With DFT-HSE06, we obtain for Cr7Te8 (space group C2/m) a total magnetic moment per atom of 1.7 Bohr magnetons per atom.
Calculations on Ta3VO8 (space group I-42m) with DFT-PBEsol yield a total magnetic moment per atom of 0.3 Bohr magnetons per atom.
With DFT-HSE06, we obtain for MnBO3 (space group R-3c) a total magnetic moment per atom of 0.8 Bohr magnetons per atom.
Calculations on NbMoRuCo (space group F-43m) (-1.2% uniaxial strain along [111]) with AM05 yield a total magnetic moment per atom of 0.1 Bohr magnetons per atom.
With DFT-HSE06, we obtain for CsRbCdNiF6 (space group F-43m) (spins alternating (001) planes) a total magnetic moment per atom of 0.0 Bohr magnetons per atom.
With LAK, we obtain for L10 CoNi (started as Cmmm) a total magnetic moment per atom of 1.3 Bohr magnetons per atom. When Co0.5Ni0.5 (alloy, Fm-3m) is measured, the saturation moment per atom is 1.14 μB.
Calculations on VMnFe4 (space group F-43m) with DFT-r2SCAN (remark: doubtful) yield a total magnetic moment per atom of 1.9 Bohr magnetons per atom.
With PBEsol+SOC, we obtain for MnRhCoAl (space group F-43m) a total magnetic moment per atom of 1.0 Bohr magnetons per atom.
With MGGAC, we obtain for Sc2CoSn (space group P4/mmm) (remark: doubtful) a total magnetic moment per atom of 0.2 Bohr magnetons per atom.
Calculations on D019 Fe3Ga (space group P63/mmc) (spins parallel) with DFT (LDA) yield a total magnetic moment per atom of 1.3 Bohr magnetons per atom.
Calculations on Mn2Ru5Co (space group P3m1) with DFT-r2SCAN yield a total magnetic moment per atom of 1.0 Bohr magnetons per atom.
Calculations on UPdBi2 (space group P4/nmm) with BLYP yield a total magnetic moment per atom of 0.0 Bohr magnetons per atom.
Calculations on VFeNi4 (space group Cmmm) with DFT (LDA) yield a total magnetic moment per atom of 0.0 Bohr magnetons per atom.
Calculations on RuAgF6 (space group R-3) with DFT-PBEsol yield a total magnetic moment per atom of 0.4 Bohr magnetons per atom.
Calculations on B2 CoFe (-0.8% uniaxial strain along [001]) with rVV10 yield a total magnetic moment per atom of 2.2 Bohr magnetons per atom. Measurements on unstrained CoFe (Pm-3m) find a saturation moment per atom of 2.4 μB (nearly complete atomic order).
Calculations on Mn2CoSi (space group F-43m) with SOGGA yield a total magnetic moment per atom of 0.7 Bohr magnetons per atom.